Simulation summary

Task: estimate the r2SCAN result for Zr2Sb (space group P-62m).
Answer: reflectivity for light of wavelength 450 nm 37 %, reflectivity for light of wavelength 550 nm 52 %, reflectivity for light of wavelength 633 nm 64 % and reflectivity for light of wavelength 650 nm 64 %

Q: What does r2SCAN give for Sc3Hf3FeTe2 (space group No. 38)?
A: The elastic shear modulus is 51.0 GPa, the elastic modulus is 129 GPa, the lateral contraction ratio ν is 0.27, the density ρ is 8.52 g/cm³, the inverse volume compressibility is 90.2 GPa and the elastic anisotropy index Aᵁ is 0.45.

Q: What does r2SCAN give for RbInO2 (space group No. 166)?
A: The electron effective mass m* is 0.31 m₀.

Q: What does r2SCAN give for Mg2Pt5Sn (space group Pbam)?
A: The small-sphere absorption in water over the 400–700 nm range is 14 μm²/μm³ and the small-sphere absorption in water over the 700–1350 nm range is 2.3 μm²/μm³.